DFT (r2SCAN) gives the (100) Ni2CaSiAs surface (space group #107) (6.0 Å film) a specific surface energy of 1.31 J m⁻². DFT (r2SCAN) predicts that a neutral Ti vacancy (VTi) (site 3 of 3) in ZrTi3Fe4 intermetallic (space group #123) (32-atom cell) (remark: doubtful) has a density of electronic states g(E) within roughly 0.4 eV on either side of the Fermi level of 0.451 states/eV per atom. HISS gives a Ge substitutional on Si (GeSi) (site 1 of 2) in Y2Si2O7 (yttrium pyrosilicate) (space group #11) (1 in 8) a calculated maximum gap around the Fermi energy of 7.708 eV and a calculated occupied-unoccupied gap of 7.708 eV. r2SCAN+rVV10 gives the (001) surface of RhIn4 (space group P4/mmm) (17.9 Å film) a density of electronic states g(E) within roughly 0.2 eV on either side of the Fermi level of 0.459 states/eV per atom. HISS predicts that a (001)-oriented slab of calcium tin telluride (CaSn2Te3) (about 13 Å thick ({110} on the underlying cubic axes), with Se for the outermost Te) has a calculated energy band gap of 1.25 eV. DFT (PBEsol) gives a neutral Hf vacancy (VHf) in Sc4HfNi5 intermetallic (space group #123) (40-atom cell, from the pure elements) a defect formation enthalpy ΔH_f of 2.83 eV. hybrid DFT (HSE06) gives a neutral S vacancy (VS) (6-fold site) in barium zirconium sulfide (Ba6ZrS8) (space group #225) (30-atom cell) a calculated occupied-unoccupied gap of 0.244 eV, a net spin magnetic moment per cell of 0.000 μB and a maximum spin magnetic moment on a single atom of 0.001 μB. HISS predicts that the (100) face of cobalt nickel boride (Co2NiB) (space group #82) (8.4 Å film) has a work function Φ of 4.41 eV.